First-principles data

Compound, Symmetry, Method, Result
Sc4AuSiN, Cmcm, r2SCAN, absorptive part of the interband relative permittivity at 3 eV 12; absorptive part of the interband relative permittivity at 5 eV 7.3
YbMgAu intermetallic, Pnma, r2SCAN, absorptive part of the interband relative permittivity at 3 eV 5.8; absorptive part of the interband relative permittivity at 5 eV 2.9
RhCuZnIn intermetallic, F-43m, r2SCAN, absorptive part of the interband relative permittivity at 3 eV 7.7; absorptive part of the interband relative permittivity at 5 eV 7.3
CeNiSi, I41md, r2SCAN, absorptive part of the interband relative permittivity at 3 eV 9.0; absorptive part of the interband relative permittivity at 5 eV 7.6
Y3Mg3CuAg2 intermetallic, P-62m, r2SCAN, absorptive part of the interband relative permittivity at 0.5 eV 110; absorptive part of the interband relative permittivity at 0.75 eV 45; absorptive part of the interband relative permittivity at 1 eV 25; absorptive part of the interband relative permittivity at 1.25 eV 21; absorptive part of the interband relative permittivity at 1.5 eV 23; absorptive part of the interband relative permittivity at 2 eV 14
TaWMn4 intermetallic, F-43m, r2SCAN, absorptive part of the interband relative permittivity at 3 eV 22; absorptive part of the interband relative permittivity at 5 eV 13
Ca2La3Ni2 intermetallic, C2/m, r2SCAN, absorptive part of the interband relative permittivity at 0.5 eV 70; absorptive part of the interband relative permittivity at 0.75 eV 55; absorptive part of the interband relative permittivity at 1 eV 41; absorptive part of the interband relative permittivity at 1.25 eV 30; absorptive part of the interband relative permittivity at 1.5 eV 25; absorptive part of the interband relative permittivity at 2 eV 15
YAu2Zn3 intermetallic, C2/m, r2SCAN, absorptive part of the interband relative permittivity at 0.5 eV 82; absorptive part of the interband relative permittivity at 0.75 eV 63; absorptive part of the interband relative permittivity at 1 eV 45; absorptive part of the interband relative permittivity at 1.25 eV 38; absorptive part of the interband relative permittivity at 1.5 eV 31; absorptive part of the interband relative permittivity at 2 eV 15
ZrTiCo2, Fm-3m, r2SCAN, absorptive part of the interband relative permittivity at 3 eV 19; absorptive part of the interband relative permittivity at 5 eV 11
HfTiPt2 intermetallic, Amm2, r2SCAN, absorptive part of the interband relative permittivity at 3 eV 11; absorptive part of the interband relative permittivity at 5 eV 11
scandium bismuth telluride Sc4Bi3Te, Cmmm, r2SCAN+rVV10, absorptive part of the interband relative permittivity at 0.5 eV 7.4; absorptive part of the interband relative permittivity at 0.75 eV 9.1; absorptive part of the interband relative permittivity at 1 eV 10; absorptive part of the interband relative permittivity at 1.25 eV 11; absorptive part of the interband relative permittivity at 1.5 eV 12; absorptive part of the interband relative permittivity at 2 eV 14
TmAlSi, Cmcm, r2SCAN, absorptive part of the interband relative permittivity at 0.5 eV 18; absorptive part of the interband relative permittivity at 0.75 eV 19; absorptive part of the interband relative permittivity at 1 eV 28; absorptive part of the interband relative permittivity at 1.25 eV 26; absorptive part of the interband relative permittivity at 1.5 eV 25; absorptive part of the interband relative permittivity at 2 eV 23
silver selenide AgSe2, C2/m, r2SCAN+rVV10, absorptive part of the interband relative permittivity at 0.5 eV 15; absorptive part of the interband relative permittivity at 0.75 eV 15; absorptive part of the interband relative permittivity at 1 eV 18; absorptive part of the interband relative permittivity at 1.25 eV 15; absorptive part of the interband relative permittivity at 1.5 eV 13; absorptive part of the interband relative permittivity at 2 eV 10
scandium magnesium boride ScMgB4, Immm, r2SCAN, absorptive part of the interband relative permittivity at 0.5 eV 7.1; absorptive part of the interband relative permittivity at 0.75 eV 8.6; absorptive part of the interband relative permittivity at 1 eV 11; absorptive part of the interband relative permittivity at 1.25 eV 16; absorptive part of the interband relative permittivity at 1.5 eV 21; absorptive part of the interband relative permittivity at 2 eV 14
scandium nickel silicide Sc2Ni2Si, C2/c, r2SCAN, absorptive part of the interband relative permittivity at 0.5 eV 84; absorptive part of the interband relative permittivity at 0.75 eV 54; absorptive part of the interband relative permittivity at 1 eV 35; absorptive part of the interband relative permittivity at 1.25 eV 23; absorptive part of the interband relative permittivity at 1.5 eV 22; absorptive part of the interband relative permittivity at 2 eV 17
BaMgIn2Ga intermetallic, I-4m2, r2SCAN, absorptive part of the interband relative permittivity at 3 eV 15; absorptive part of the interband relative permittivity at 5 eV 4.3
strontium nickel silicide SrNi4Si4, P42/nmc, r2SCAN, absorptive part of the interband relative permittivity at 0.5 eV 49; absorptive part of the interband relative permittivity at 0.75 eV 31; absorptive part of the interband relative permittivity at 1 eV 30; absorptive part of the interband relative permittivity at 1.25 eV 22; absorptive part of the interband relative permittivity at 1.5 eV 21; absorptive part of the interband relative permittivity at 2 eV 22
CuAg3Zn12 intermetallic, P4/mmm, r2SCAN, absorptive part of the interband relative permittivity at 3 eV 6.9; absorptive part of the interband relative permittivity at 5 eV 3.0
Ca3Au4Bi intermetallic, R-3m, r2SCAN, absorptive part of the interband relative permittivity at 3 eV 9.1; absorptive part of the interband relative permittivity at 5 eV 5.4
Y3Pd12Ag intermetallic, P4/mmm, r2SCAN, absorptive part of the interband relative permittivity at 3 eV 19; absorptive part of the interband relative permittivity at 5 eV 8.3
PtAgZn2 intermetallic, Fm-3m, r2SCAN, absorptive part of the interband relative permittivity at 3 eV 4.8; absorptive part of the interband relative permittivity at 5 eV 5.1
perovskite ETO, Pm-3m, r2SCAN, absorptive part of the interband relative permittivity at 0.5 eV 22; absorptive part of the interband relative permittivity at 0.75 eV 14; absorptive part of the interband relative permittivity at 1 eV 6.4; absorptive part of the interband relative permittivity at 1.25 eV 3.0; absorptive part of the interband relative permittivity at 1.5 eV 2.1; absorptive part of the interband relative permittivity at 2 eV 1.5
Ti2NbZn2 intermetallic, P-1, r2SCAN, absorptive part of the interband relative permittivity at 0.5 eV 82; absorptive part of the interband relative permittivity at 0.75 eV 55; absorptive part of the interband relative permittivity at 1 eV 41; absorptive part of the interband relative permittivity at 1.25 eV 35; absorptive part of the interband relative permittivity at 1.5 eV 29; absorptive part of the interband relative permittivity at 2 eV 24
Ti3Co2In intermetallic, P4/mmm, r2SCAN, absorptive part of the interband relative permittivity at 0.5 eV 104; absorptive part of the interband relative permittivity at 0.75 eV 62; absorptive part of the interband relative permittivity at 1 eV 29; absorptive part of the interband relative permittivity at 1.25 eV 19; absorptive part of the interband relative permittivity at 1.5 eV 18; absorptive part of the interband relative permittivity at 2 eV 19
Pd5PbP, P4/mmm, r2SCAN, absorptive part of the interband relative permittivity at 0.5 eV 23; absorptive part of the interband relative permittivity at 0.75 eV 28; absorptive part of the interband relative permittivity at 1 eV 29; absorptive part of the interband relative permittivity at 1.25 eV 35; absorptive part of the interband relative permittivity at 1.5 eV 30; absorptive part of the interband relative permittivity at 2 eV 26
Mg3ZnGa intermetallic, C2/m, r2SCAN, absorptive part of the interband relative permittivity at 3 eV 8.3; absorptive part of the interband relative permittivity at 5 eV 1.8
La2Ni4CuSn3 intermetallic, P-4m2, r2SCAN, absorptive part of the interband relative permittivity at 0.5 eV 70; absorptive part of the interband relative permittivity at 0.75 eV 31; absorptive part of the interband relative permittivity at 1 eV 22; absorptive part of the interband relative permittivity at 1.25 eV 19; absorptive part of the interband relative permittivity at 1.5 eV 20; absorptive part of the interband relative permittivity at 2 eV 13
BaRuGe, P4/nmm, r2SCAN+rVV10, absorptive part of the interband relative permittivity at 3 eV 9.7; absorptive part of the interband relative permittivity at 5 eV 7.4
ScAu2Ga intermetallic, P63/mmc, r2SCAN, absorptive part of the interband relative permittivity at 0.5 eV 19; absorptive part of the interband relative permittivity at 0.75 eV 38; absorptive part of the interband relative permittivity at 1 eV 42; absorptive part of the interband relative permittivity at 1.25 eV 26; absorptive part of the interband relative permittivity at 1.5 eV 16; absorptive part of the interband relative permittivity at 2 eV 13
Fe2MnAl intermetallic, P4/mmm, r2SCAN, absorptive part of the interband relative permittivity at 0.5 eV 43; absorptive part of the interband relative permittivity at 0.75 eV 43; absorptive part of the interband relative permittivity at 1 eV 51; absorptive part of the interband relative permittivity at 1.25 eV 44; absorptive part of the interband relative permittivity at 1.5 eV 31; absorptive part of the interband relative permittivity at 2 eV 23
hafnium niobium phosphide Hf2Nb3P2, C2/m, r2SCAN, absorptive part of the interband relative permittivity at 3 eV 17; absorptive part of the interband relative permittivity at 5 eV 12
La6CP2S3, C2/m, r2SCAN+rVV10, absorptive part of the interband relative permittivity at 0.5 eV 4.7; absorptive part of the interband relative permittivity at 0.75 eV 2.5; absorptive part of the interband relative permittivity at 1 eV 1.2; absorptive part of the interband relative permittivity at 1.25 eV 1.7; absorptive part of the interband relative permittivity at 1.5 eV 2.6; absorptive part of the interband relative permittivity at 2 eV 2.2